Computed values

Q: What does r2SCAN give for a Ba-on-In substitution in ordered In$_{0.25}$Al$_{0.75}$P (P-43m) (ordered phase of the alloy) (remark: this charge state isn't settled)?
A: The r$_{min}$(Ba–P), charge state q = +2 is 2.97 Å and the off-center distance of the Ba dopant, charge state +2 is 0.87 Å.